HSE06-D3(BJ)//r2SCAN+rVV10 run on amorphous WO3 with 4.1 OH per nm² (a model of tungsten's native oxide), reaction MoCl5 → MoCl4* + Cl* at a full inhibitor layer of trimethoxy(propyl)silane (bound by Si(nPr)(OMe)3 + H* → SiC5H13O2* + CH4O; 2.0 per nm²), 1.46 nm² cell (remark: not checked against measurements; one patch of a glass that a learned potential made) finished: reaction energy to the adsorbed products, relative to the separated reactants = -1.04 eV
transition-state theory on rev-vdW-DF2//r2SCAN+rVV10 run on bare Mo(110), reaction MoF6 → MoF5* + F* at a full inhibitor layer of 3-hexyne (bound by hexyne → C6H9* + ½ H2; 3.3 per nm²), 1.54 nm² cell, gas at 10 Pa (remark: not checked against measurements; from a constrained structure, not a true saddle; the adsorbed precursor is ionized, so this holds only at about one per cell; the rate leaves out the wait in a deeper state, so may be far too fast; the top may be a constrained point on the way into the layer; with estimated vibrations) finished: activation energy of the reaction from the adsorbed state, from the local Arrhenius slope at 400 °C = 1.02 eV, log10 of forward reaction events per site per second at 400 °C, disregarding the reverse reaction = 1.3